Calculated properties

Formula & Space group & System & Theory & Remark & Result \\
\hline
Cd1 Lu1 & - & (110) thin film, ~13 Å thick & HISS+SOC & - & workfunction 3.99 eV \\
P5 Sb1 & P21/m & - & HSE06 & - & N(E) within ~0.4 eV of EF 0.076 states/eV per atom \\
In1 Mg2 Pd1 & P4/mmm & - & LDA & doubtful: the cell and its end members may not have kept one structure & alloy formation enthalpy from the Pm-3m parent compounds Pd3In and Mg3In -182.4 meV/atom \\
Cd1 O7 Zn6 & C2 & neutral interstitial H, supercell size: 28 atoms & HSE06 & - & computed max. energy gap near EF 1.784 eV; computed ε(lowest unoccupied) − ε(highest occupied) 0.000 eV \\
Ag2 Au1 S4 V1 & I-42m & neutral missing Au atom, supercell size: 32 atoms & MS0 & - & N(E) within ~0.4 eV of EF 0.305 states/eV per atom \\
A15 Nb3Ge & - & Ta on the Ge site, on 1 of 8 sublattice sites & BEEF-vdW & doubtful: it includes the strain energy of another functional's geometry & substitutional energy 0.42 eV \\
S5 Sn4 & I4/m & neutral missing S atom (5-fold site), S-rich case, periodic cell with 36 atoms & HSE06 & doubtful: it includes the strain energy of another functional's geometry & defect formation energy -0.44 eV \\
Pd2 Te3 & R-3c & Br on the Te site, on 1 of 18 sublattice sites & r2SCAN & doubtful: it relaxed to a cell whose proportions differ from the given one's by over 8% & N(E) within ~0.4 eV of EF 0.516 states/eV per atom \\
Au2Ga5 & - & (001) film, about 10 Å thick (on the ordered crystal's own axes), with Ag for the outermost Au & r2SCAN & - & workfunction 4.28 eV \\
tetragonal Cu2CdGeSe4 & - & Na on the Cd site, on 1 of 4 sublattice sites & optB88-vdW & doubtful: it includes the strain energy of another functional's geometry & substitutional energy -0.48 eV \\
Fe1 I4 Rb2 & P21 & neutral missing I atom (site 1 of 4), 28-site supercell, all Δμ = 0 relative to the elemental phases & PBEsol & - & defect formation energy 2.05 eV \\
hcp Mg & - & neutral interstitial H, 36-site supercell, all Δμ = 0 relative to the elemental phases & PBEsol & - & defect formation energy 0.02 eV \\